Computed values

KNa3Au2Bi2 (Pm) was studied in HSE06, where its calculated electronic band gap equals 0.71 eV.
Y2UPu3N6 (C2/m) was studied in HSE06 (remark: HSE06 closes the semilocal gap, though in our runs on magnetic salts it nearly always widened so narrow a gap, so its electrons may have settled in another state), where its calculated electronic band gap equals 0.00 eV.
Fr2MnI5 (I4mm) was studied in HSE06, where its calculated electronic band gap equals 0.67 eV.
RbSrMnBr5 (C2/c) was studied in HSE06, where its calculated electronic band gap equals 4.96 eV.
Li3Ca2MoO6 (C2/m) was studied in r2SCAN+U, where its calculated electronic band gap equals 1.44 eV.
Within HSE06, K2W3O9(TeO3) (P21/c) is found to have a calculated electronic band gap of 3.82 eV.
As measured, ZrNi (Cmcm) has a band gap of 0 eV (CrB type, a metal, no gap). B33 ZrNi (Cmcm) was studied in r2SCAN, where its calculated electronic band gap equals 0.00 eV.
Within HSE06, BaNbS3 (P63/mmc) is found to have a calculated electronic band gap of 0.00 eV.
Within HSE06, MnIn2PuO8 (Cmmm) is found to have a calculated electronic band gap of 1.89 eV.
Within HSE06, K3OsBr2F6 (C2/m) is found to have a calculated electronic band gap of 2.08 eV.
NaRa4B3N6 (Im-3m) was studied in HSE06, where its calculated electronic band gap equals 2.50 eV.
Within r2SCAN, K6H3ClF2 (C2/m) is found to have a calculated electronic band gap of 3.99 eV.
Tl2RuCl4F2 (C2/m) was studied in HSE06, where its calculated electronic band gap equals 1.89 eV.
Ca2CdBiP (Cmc21) was studied in HSE06, where its calculated electronic band gap equals 0.92 eV.
Within HSE06, LaUCd2Sb2O2 (P4mm) is found to have a calculated electronic band gap of 0.66 eV.
Within r2SCAN, CaLaMg2Ni (P4/mmm) is found to have a calculated electronic band gap of 0.00 eV.